DFT results

interstitial O in the subsurface region of the Si-terminated MnP-type RhSi(011) surface, b < a < c setting, least strongly bound O of an adlayer of 5.1 nm⁻² (4/cell), others kept on the surface, lowest-energy subsurface site ≤ 2.15 Å deep
functional: rev-vdW-DF2
lowest of the three O normal-mode frequencies in a rigid host: 243 cm⁻¹
second lowest of the three O normal-mode frequencies in a rigid host: 424 cm⁻¹
highest of three vibrational eigenfrequencies with only the O atom free to move: 597 cm⁻¹

GaAs (F-43m), Sn on Ga's site at the Ga core of the Frank partial of vacancy type, Burgers vector 1/3⟨111⟩, line along ⟨110⟩, fault plane (111), lowest core structure found, one defect per 16.0 Å of line
functional: HSE06 on r²SCAN geometries
remark: not checked against measurements
lowest-formation-energy charge state in the dislocation core, EF at midgap: 1 e
most stable charge state in the bulk with the Fermi level at mid-gap: 1 e

HfZrO₄ (Pc), defect pair of Hf-site Ga and a H interstitial defect, polar orthorhombic phase, Hf and Zr in alternate (001) planes, charge -1, spin 1/2, about C1 symmetry, nucleus: Zr with 7 O at 2.03 to 2.28 Å, 3.28 Å from the atom with the most spin
functional: DD-PBE0 on HSE06 geometries
remark: this charge is never the stable one
quadrupolar coupling constant of ⁹¹Zr: -23.3 MHz
∫(ρ↑ − ρ↓) dV over the atom's Voronoi cell: 0.004 electrons

fluorinated In₂O₃(111) surface of the bixbyite phase at a F coverage of 3.4 nm⁻², ligand transfer F* + SiHCl(CH3)2 → Cl* + SiHF(CH3)2, which hands Cl to a top In atom (originally bonded to 3 O and 3 F), 1.78 nm² supercell
functional: rev-vdW-DF2//r²SCAN+rVV10
remark: r2SCAN+rVV10 missed its lab check on barriers; the reagent may bind far more strongly at the surface's O
activation energy from the adsorbed state: 0.80 eV
overall energy barrier, desorption included (largest energy rise from any state to any later state): 0.80 eV

an O vacancy with added 2 H near the interface of monoclinic HfO2(001) on amorphous SiO2, 0.2 Å into the monoclinic HfO2 from interface 1
functional: HSE06
remark: one site in one model; the passivant doesn't stay bonded at the defect; this method missed its lab check
A_iso(29Si) of the atom with the highest spin population, q = +3: -994.0 MHz

AuAl₂ (Fm3̄m), vacancy-assisted Mg migration, substituting for Al, as a complex with a vacant Al site
functional: optB86b-vdW on r²SCAN geometries
remark: the same calculation in r2SCAN missed its lab check
Q at fixed vacancy concentration: 0.90 eV

monoclinic ZrO₂ (P2₁/c), defect pair of Zr-site Si and Zr-site Y, charge -1, C1 symmetry, local vibrational mode: the 3rd highest of 3, mainly a stretch of O-Si
functional: r²SCAN
remark: its lab check passed, but had no case like this; may lie within the host's longitudinal optical band
²⁸Si→³⁰Si isotope shift of the harmonic frequency for the defect's Si atom: -6.1 cm⁻¹
harmonic isotopic shift on replacing ¹⁶O with ¹⁸O at a site 1.66 Å from the defect's Si: -29.2 cm⁻¹

gas-phase oxidative-addition pathway from Pt(CH₃)₂(CO)₂ + HBr to PtH(CH₃)₂Br(CO)₂
functional: ωB97X-D3(BJ)
remark: the path may end in a higher isomer of the product
charge on the platinum centre in the product by Hirshfeld partitioning: 0.41 e